Calculated properties

DFT (r2SCAN) run on Sc3PTe2 in C2/c finished: permittivity at 633 nm (ε1) = 4.9, permittivity at 633 nm (ε2) = 4.7
DFT (r2SCAN) run on Y3Ni2B2N3 in I4/mmm finished: permittivity at 633 nm (ε1) = 4.9, permittivity at 633 nm (ε2) = 5.6
DFT (r2SCAN) run on CaPt3Si2 in C2/m finished: permittivity at 633 nm (ε1) = -6.8, permittivity at 633 nm (ε2) = 17
DFT (r2SCAN) run on MgTiNi2Sn2 in R3m finished: permittivity at 633 nm (ε1) = 10, permittivity at 633 nm (ε2) = 20
DFT (r2SCAN) run on MgAl5 in P1 finished: permittivity at 633 nm (ε1) = -54, permittivity at 633 nm (ε2) = 17
r²SCAN+rVV10 run on AsP in P-3m1 finished: permittivity at 633 nm (ε1) = 15, permittivity at 633 nm (ε2) = 3.0
DFT (r2SCAN) run on LaIr2Al3 in Cmcm finished: permittivity at 633 nm (ε1) = -5.7, permittivity at 633 nm (ε2) = 15
DFT (r2SCAN) run on PdAg2Au8 in C2/m finished: permittivity at 633 nm (ε1) = -9.0, permittivity at 633 nm (ε2) = 8.9
DFT (r2SCAN) run on TaNb2Ir in P42/mmc finished: permittivity at 633 nm (ε1) = -2.0, permittivity at 633 nm (ε2) = 38
DFT (r2SCAN) run on SrCu4In2 in I4/mcm finished: permittivity at 633 nm (ε1) = -2.5, permittivity at 633 nm (ε2) = 12
DFT (r2SCAN) run on Ca2HfIr4Ge3 in P-4m2 finished: permittivity at 633 nm (ε1) = 2.6, permittivity at 633 nm (ε2) = 17
DFT (r2SCAN) run on TaPd3Au in C2/m finished: permittivity at 633 nm (ε1) = 7.9, permittivity at 633 nm (ε2) = 30
DFT (r2SCAN) run on WPd6Cu in P4/mmm finished: permittivity at 633 nm (ε1) = -7.7, permittivity at 633 nm (ε2) = 50
DFT (r2SCAN) run on Y7Pt2S2 in Imm2 finished: permittivity at 633 nm (ε1) = 0.77, permittivity at 633 nm (ε2) = 13
DFT (r2SCAN) run on Ca8Au2Sn in C2/m finished: permittivity at 633 nm (ε1) = -6.8, permittivity at 633 nm (ε2) = 12
DFT (r2SCAN) run on Nb2Ru3Ga in P4/mmm finished: permittivity at 633 nm (ε1) = 16, permittivity at 633 nm (ε2) = 30
DFT (r2SCAN) run on LaRhZn in Pnma finished: permittivity at 633 nm (ε1) = 3.4, permittivity at 633 nm (ε2) = 22
DFT (r2SCAN) run on V2Ni4Pt3 in C2/m finished: permittivity at 633 nm (ε1) = -12, permittivity at 633 nm (ε2) = 48
DFT (r2SCAN) run on LaPd2Si in Pnma finished: permittivity at 633 nm (ε1) = 0.58, permittivity at 633 nm (ε2) = 20
DFT (r2SCAN) run on V3Zn in Cmmm finished: permittivity at 633 nm (ε1) = 0.95, permittivity at 633 nm (ε2) = 23
r²SCAN+rVV10 run on BiSn4Te3 in I4/mmm finished: permittivity at 633 nm (ε1) = -24, permittivity at 633 nm (ε2) = 35
DFT (r2SCAN) run on Zr3RuCu in Cmcm finished: permittivity at 633 nm (ε1) = -2.5, permittivity at 633 nm (ε2) = 25
DFT (r2SCAN) run on HfPdAuGa in F-43m finished: permittivity at 633 nm (ε1) = -8.1, permittivity at 633 nm (ε2) = 17
r²SCAN+rVV10 run on NaTeBr4 in Cccm finished: permittivity at 633 nm (ε1) = 0.58, permittivity at 633 nm (ε2) = 1.6